Simulation summary

MoCrC2 [P-6m2] was studied in r²SCAN, where its shear modulus equals 245 GPa and its elastic modulus (E) equals 598 GPa.

CdZn2Ge3As2P4 [Fdd2] was studied in r²SCAN, where its shear modulus equals 45 GPa and its elastic modulus (E) equals 113 GPa.

PdSn$_{2}$O$_{6}$ [P4$_{2}$/mnm] was studied in r²SCAN, where its shear modulus equals 94 GPa.

Within r²SCAN, Mn$_{2}$CoB$_{2}$ [Cmmm] is found to have a shear modulus of 162 GPa and an elastic modulus (E) of 391 GPa.

Within r²SCAN, In7HfO12 [R-3] is found to have a shear modulus of 57 GPa and an elastic modulus (E) of 152 GPa.

Cr$_{3}$Al$_{2}$Ge$_{4}$ [C2] was studied in r²SCAN, where its shear modulus equals 95 GPa and its elastic modulus (E) equals 214 GPa.

HgBe$_{4}$I$_{10}$ [I$\bar{4}$] was studied in r²SCAN, where its shear modulus equals 3 GPa and its elastic modulus (E) equals 6 GPa.

Within r²SCAN, LiAgAl$_{2}$Te$_{4}$ [I$\bar{4}$] is found to have a shear modulus of 16 GPa and an elastic modulus (E) of 42 GPa.

ordered In$_{0.4}$Al$_{0.6}$Sb [C2] was studied in r2SCAN+rVV10, where its shear modulus equals 28 GPa and its elastic modulus (E) equals 72 GPa.

Within r2SCAN+rVV10, CsBaBi2O6 [Fm-3m] is found to have a shear modulus of 81 GPa and an elastic modulus (E) of 200 GPa.

Within r²SCAN, NaAl$_{3}$O$_{6}$H$_{2}$ [R$\bar{3}$m] is found to have a shear modulus of 88 GPa and an elastic modulus (E) of 227 GPa.

Within r²SCAN, Be$_{3}$GeAs$_{2}$Te$_{2}$ [P$\bar{4}$m2] is found to have a shear modulus of 50 GPa and an elastic modulus (E) of 120 GPa.

Within r2SCAN+rVV10, YOI [P4/nmm] is found to have a shear modulus of 26 GPa and an elastic modulus (E) of 62 GPa.

ScWB$_{4}$ [Pbam] was studied in r²SCAN, where its shear modulus equals 193 GPa and its elastic modulus (E) equals 457 GPa.

Al$_{2}$Te$_{3}$ [Imm2] was studied in r2SCAN+rVV10, where its shear modulus equals 18 GPa and its elastic modulus (E) equals 46 GPa.

YBi7Au4O18 [P1] was studied in r²SCAN, where its shear modulus equals 36 GPa and its elastic modulus (E) equals 91 GPa.